NiAgAl3 (space group #156) by DFT-PBE -> DOS within ~0.4 eV of E_F 0.220 states/eV per atom, formation energy referenced to the P-3m1 phases of Ag2Al3 and Ni2Al3 -11.89 meV per atom
hexagonal Pd2As, Ge on the As site (GeAs) (site 1 of 2), 11.1% Ge doping by DFT-r2SCAN -> DOS within ~0.4 eV of E_F 0.475 states/eV per atom
MoSiC2 (space group #156), B on the Si site (BSi) (site 2 of 2), site fraction 1/8 by DFT-PBE -> DOS within ~0.4 eV of E_F 0.422 states/eV per atom
TiNiSi (space group #129) by DFT-PBEsol -> DOS within ~0.4 eV of E_F 0.642 states/eV per atom